Calculated properties

Within r2SCAN, Zr4SbN2S (P-6m2) is found to have a bare Drude plasma energy of 3.84 eV, a minimum principal-axis bare plasma energy ħω_p,min of 2.97 eV, a lowest plasmon frequency of 18.56 eV, a Q_LSP (−ε′/ε″) at 633 nm of 0.29, a solar absorptance α_s (opaque) of 41 % and a light transmittance τ_v of a 10 nm layer of 26 %.

Within r2SCAN, orthorhombic Mg3La5 (Cmmm) is found to have a volume per atom of 33.3 Å³ per atom.

hexagonal In4Ni2Y3 (P-6) was studied in r2SCAN, where its g(E_F) equals 0.34 per eV per atom.

Within r2SCAN, hexagonal Pd8YCaB2 (P6/mmm) is found to have a volume per atom of 15.9 Å³ per atom.

TiV2O6 (Cm) was studied in r²SCAN+U, where its valence-band separation E_v1 − E_v2 within the VBM spin channel equals 0.51 eV.

monoclinic Sn2Zn2Na3Rb (Pm) was studied in r2SCAN, where its formation energy relative to the convex hull equals 60 meV/atom, its atomization energy per atom equals 1.86 eV per atom, its calculated density equals 3.62 g/cc and its ΔH_f (incl. SOC) equals -0.182 eV per atom.

tetragonal Al5IrCr (P4/mmm) was studied in r2SCAN, where its g(E_F) equals 0.36 per eV per atom.

AgGeSeS2 (C2/m) was studied in r²SCAN+rVV10, where its K equals 21.9 GPa.

Within r²SCAN+U, orthorhombic CeKF4 (Pnma) is found to have a band gap pressure coefficient of -4.2 meV/GPa, a theoretical V(dE_g/dV) of 0.25 eV, a theoretical hydrostatic deformation potential of the lowest direct gap (dE/d ln V) of 0.30 eV, a volume scaling exponent of the magnetic moment of 0.01 and a K of 60.2 GPa.

Within r2SCAN, rhombohedral TcNaF6 (R-3) is found to have a formation energy relative to the convex hull of 0.0 meV/atom, an atomization energy per atom of 4.13 eV per atom and a calculated density of 3.29 g/cc.

monoclinic Al23Ni6Yb4 (C2/m) was studied in r2SCAN, where its minimum nickel–aluminum bond distance d_min equals 2.33 Å, its shortest Al–Al bond length equals 2.59 Å and its minimum ytterbium–aluminum bond distance d_min equals 2.98 Å.

Within r2SCAN, monoclinic In4Zn2Y3 (C2/m) (remark: metallic, and in good metals electrons carry most of the heat) is found to have a Pugh ratio (K/G) of 1.44, a v_l of 4.44 km s⁻¹, a sound velocity v_T (shear mode) of 2.66 km s⁻¹, a Debye-averaged speed of sound of 2.95 km s⁻¹, a Debye temp. of 307 K and a minimum lattice thermal conductivity of 0.66 W m⁻¹ K⁻¹.

cubic cesium hexabromoselenate(IV) (Cs2SeBr6) (Fm-3m) was studied in HSE06, where its theoretical bandgap energy equals 2.47 eV.

Within r2SCAN, hexagonal Zn2Ca2GeSi (P-6m2) is found to have a Ca 3d projected DOS at the Fermi level (states/eV per Ca atom) of 0.18, a Zn 3d projected DOS at the Fermi level (states/eV per Zn atom) of 0.002, a Ge 4s projected DOS at the Fermi level (states/eV per Ge atom) of 0.001, a Ge 4p projected DOS at the Fermi level (states/eV per Ge atom) of 0.063 and a Si 3p projected DOS at the Fermi level (states/eV per Si atom) of 0.051.

Within r²SCAN+rVV10, orthorhombic Pd3Sr2Sb3 (Immm) is found to have an absorptive part ε_2 of the interband dielectric function averaged from 800 to 2500 nm of 19.

Within r²SCAN+rVV10, monoclinic TcLiBr6 (C2/m) is found to have a μ_Tc of 1.79 μB.

spinel CdGa2O4 (Fd-3m) was studied in r2SCAN, where its m_e* equals 0.24 m_0.

Within r2SCAN, monoclinic Ga4Ag5Cu (C2/m) is found to have a volume per atom of 16.9 Å³ per atom.

rhombohedral Pu3CrK3S8 (R-3m) was studied in r²SCAN+rVV10, where its Pu 5f-band center vs. E_F (occupied states) equals -1.30 eV, its sulfur 3p occupation number per atom equals 4.7 and its S 3p-band center vs. E_F (occupied states) equals -2.98 eV.

tetragonal ScAsS (P4/nmm) was studied in r2SCAN, where its g(E_F) equals 0.076 per eV per atom.

Within r²SCAN+U+rVV10, orthorhombic PuCu3Rb4Cl12 (Fmmm) is found to have a formation energy from the elements of -1.68 eV per atom.

Within r²SCAN+U+rVV10, cubic MoNaRb2Cl6 (Fm-3m) is found to have a volume per atom of 26.9 Å³ per atom.

CaZnAsF (P4/nmm) was studied in r²SCAN shifted to the HSE06 gap, where its refractive index extrapolated to infinite wavelength equals 2.74, its ε_∞ equals 7.50, its optical constant n at 589 nm equals 3.01, its long-wavelength birefringence equals 0.213, its birefringence Δn at 589 nm equals 0.337 and its photon energy hν at the 1 per micron onset of direct absorption equals 2.79 eV.

monoclinic Au2Ag3Ca2 (C2/m) was studied in r2SCAN, where its average atomic basin volume of calcium from Bader analysis equals 14.0 Å3, its average atomic basin volume of silver from Bader analysis equals 22.3 Å3 and its average atomic basin volume of gold from Bader analysis equals 28.8 Å3.